Q: What does PBEsol give for the (001) surface of AgReO4 [I41/a] (5.7 Å film)?
A: The EA is 5.3 eV.

Q: What does PBE give for a (11-20) slab of HfWC [#156] (film thickness 7.7 Å) (remark: doubtful: it includes the strain energy of another functional's geometry)?
A: The E_surf is 2.9 J/m^2.

Task: estimate the r²SCAN+D4 result for ordered In0.25Ga0.75Te [#156].
Answer: calculated widest DOS gap near the Fermi level EF 0.680 eV and calculated energy gap between occupied and unoccupied states 0.680 eV

Task: estimate the LDA result for a (100) slab of TiVO4 [#65] (film thickness 9.6 Å).
Answer: vacuum work function 6.1 eV

Task: estimate the rSCAN result for Cd2GeSiO6 [#146] (remark: doubtful).
Answer: hole eff. mass (directional harmonic avg.) 2.422 m_e

Task: estimate the PBEsol result for a (10-10) slab of hexagonal Pt2Si (film thickness 5.6 Å).
Answer: mean distance to the closest neighbouring atom 2.377 Å, slab thickness d between the centres of the outermost atoms 4.053 Å and minimum distance between any two atoms 2.360 Å

Task: estimate the LDA result for V_{Zn} (q = 0) (site 2 of 2) in Zn5C2Te [#157] (-2% biaxial strain in the (0001) plane of the ordered structure, 24-atom supercell, referenced to the pure elements).
Answer: ΔEf 2.1 eV

Q: What does r²SCAN give for a (001) slab of ordered Sn0.5Ge0.5O2 [#113] (film thickness 12.2 Å)?
A: The IP is 6.1 eV.

Task: estimate the optB86b-vdW result for SnGe5Se6 [#6].
Answer: calculated energy gap between occupied and unoccupied states 0.141 eV

Task: estimate the PET-OMat-S (machine-learned potential) result for In_{Sn} in bct Sn [#139] (substitution level 1/32).
Answer: substitution energy E_sub 0.0 eV

Task: estimate the PET-OMAD-S (machine-learned potential) result for a neutral Te interstitial in 2H-MoTe2 [P63/mmc] (24-atom cell, Mo-rich) (remark: doubtful: it includes the strain energy of another functional's geometry).
Answer: ΔEf 3.3 eV

Q: What does PBE give for C substituting for N (next to 1 Ge and 3 Si) in GeSi2N4 [Imma] (1 in 16)?
A: The substitution energy E_sub is 3.4 eV.